First-principles data

Crystal, Symmetry, Case, Functional, Remark, Result
copper tungsten sulfide, -, "freestanding sheet, uniaxial strain of +4% in the sheet plane, transverse to the shortest primitive vector, no Poisson relaxation", PW91+U, -, mh* (harmonic average over directions) 0.625 m_e; energy relative to the unstrained structure 9.268 meV per atom; 2D uniaxial stress σ (positive in tension) 1.696 N/m
GaAlAsSb, "R3m, No. 160", -, GGA-PBE, doubtful: the gap is so narrow that the bands may be inverted, me* 0.05 m_e
Sn2C3, R3m, -, r2SCAN+rVV10, -, formation energy per atom 1.22 eV atom⁻¹
ordered In₀.₅Ga₀.₅N, "Pmn2₁, No. 31", (001)-plane biaxial strain: +1%, GGA-PBE, doubtful: the gap is so narrow that the bands may be inverted, me* 0.05 m_e